Calculated properties

rev-vdW-DF2//r2SCAN+rVV10 run on 2×1-reconstructed Si(001), otherwise Br-terminated, reaction SiH2Cl2(g) → SiH2Cl* + Cl* (dissociative adsorption) at the two atoms of one dimer (bare Si and bare Si), in-plane supercell area 2.36 nm² (remark: not checked against measurements) finished: adsorption energy before reaction (negative if bound) = -0.64 eV, reaction energy (from the separated reactants to the product) = -1.98 eV
HSE06-D3(BJ)//r2SCAN+rVV10 with a ωB97M-V cluster correction run on amorphous SiO2 with 1.4 free OH per nm², etch step (*O)2SiF2 + HF(g) → (*O)SiF3 + *OH (HF breaking the Si-O back bond, with a neighbouring group of the surface as the proton's relay; once the site has reacted with 1 HF), at the Si that starts bonded to F at 1.58, F at 1.58, O at 1.59 and O at 1.60 Å, whose 1.60 Å bond breaks, 1.45 nm² cell (remark: not checked against measurements; one patch of a glass that a learned potential made; one site of one small amorphous model; the surface is metastable, as it has a lower form) finished: adsorption energy before reaction (negative if bound) = -0.40 eV